DFT results

| Crystal | Symmetry | Case | Functional | Remark | Result |
|---|---|---|---|---|---|
| gaseous GeCl2(OH) | - | name: dichloro(hydroxo)germanium | CCSD(T)//ωB97X-D3(BJ) | not checked against measurements | first vertical ionization energy 9.39 eV; adiabatic ionization energy 8.19 eV; electron affinity (vertical) 2.54 eV; EA_adiab 3.54 eV; VDE of the anion 4.45 eV |
| initially adsorbate-free β-Ga2O3(010) surface in a rearranged configuration, with O atoms replaced at an areal density of 0.7 nm⁻², each by 2 Br | - | lateral cell area of 1.37 nm² | r2SCAN+rVV10 | a rebuilt layer, which a real surface needn't reach | valence band maximum of the slab's upper half relative to vacuum -6.75 eV; conduction band edge of the slab's upper half on the absolute (vacuum) scale -4.58 eV |
| Hf5Si3 | P63/mcm | r2SCAN lattice parameters and atomic positions | LAK | - | Fermi velocity averaged over the Fermi surface 4.44 ×10⁵ m/s |
| HF-adsorbed Si(100) (θ = 5.1 HF/nm², clean starting surface: p(2×2), buckled dimers) | - | lateral cell area of 1.18 nm² | HSE06//r2SCAN+rVV10 | a rebuilt layer, which a real surface needn't reach; r2SCAN+rVV10 missed its lab check on level shifts | surface-modification-induced change in vacuum level relative to the electrostatic potential at the slab center 0.30 eV |
| Zr-doped rutile TiO2 (1 Zr replacing Ti in 8 formula units) | - | film with 0% biaxial strain in the (001) plane, C2/m symmetry, ideal rutile frame with a ≤ b, single-domain state at constant strain and 0 K | r2SCAN+rVV10 with PBEsol's Born charges and ε∞ | this method missed its lab check; undoped rutile TiO2 comes out much too soft | static relative permittivity ε_r (lowest principal value) 144; intermediate principal static dielectric constant 169; largest eigenvalue of the static dielectric tensor 255 |
| bare β-Si3N4(0001) | - | Cl atom (bonded to H, and to Si of the surface) of intact adsorbed HCl, coverage 0.67 per nm² | r2SCAN ΔSCF on r2SCAN+rVV10 geometries | not checked against measurements; the surface is metastable, as it has a lower form; at best metastable, as a reacted form is lower | Cl 2p3/2 BE shift (reference: Cl attached to H in HCl vapor) 0.35 eV; Cl 2p3/2 initial-state shift vs. H-bound Cl in HCl(g) 2.60 eV; screening contribution to the Cl 2p3/2 binding energy shift with respect to Cl bound to H in gaseous HCl -2.25 eV |
| Mo(110) with 3.6 × 10¹⁴ Cl atoms/cm² adsorbed onto its 0.5 ML (2×1) phase of threefold-hollow O | - | removal of one surface atom as Mo(g), lateral cell area of 1.12 nm² | RPBE//r2SCAN+rVV10 | not checked against measurements; a rebuilt layer, which a real surface needn't reach; an upper bound | removal energy at the easiest site found, with any ligands taken from the surface 6.14 eV |
| Li/Ta co-substituted wurtzite AlN with cation-site fractions of 4.17% Li and 4.17% Ta | - | 0 GPa, Al44Li2Ta2N48 quasirandom supercell, single configuration | r2SCAN | the same calculation in r2SCAN+rVV10 missed its lab check | ε_∞,⊥ 4.37; electronic contribution-only relative permittivity ε_∞,33, 3 ∥ c 4.62 |
| transition state for B diffusion into Ta(110) | - | θ_B = 1.6 atoms/nm², between the lowest energy minima in the depth ranges 0–2.15 Å and 2.15–4.3 Å | rev-vdW-DF2 | - | frozen-host vibration frequency of the boron atom for the softer of its two modes transverse to the path 625 cm-1; higher frequency of the two B modes orthogonal to the reaction coordinate in a rigid host 775 cm-1 |
| C_Rh in RhSi(011) (structure type MnP, Si termination, depth 0.5 Å) | - | axis convention b < a < c, C relaxes away from the substitutional site | RPBE on rescaled rev-vdW-DF2 geometries | the same calculation in rev-vdW-DF2 missed its lab check on pure metals; reference state: a whole plane shifted sideways, so it may depend on the slab's size | E_segr from a like site at 3.3 Å depth to this site (negative if exothermic) -0.08 eV |
| MoSi2 | I4/mmm | suspended 0.46 nm diameter [100]-oriented nanowire, modeled as a periodic Mo2Si2 cell of 4 atoms | PBEsol on rescaled r2SCAN geometries | this method missed its lab check on elements' work functions | Φ 4.20 eV |
| interstitial C at the asymmetric 31° grain boundary (-5 -3 4)/(-3 2 1) in θ-CuAl2 | - | site ranked 31 of 95 from the most stable by a learned potential, 0.91 solute atoms per nm² | r2SCAN | not checked against measurements | segregation energy E_seg referenced to the lowest-energy site in bulk CuAl2 (negative = favorable) 0.19 eV |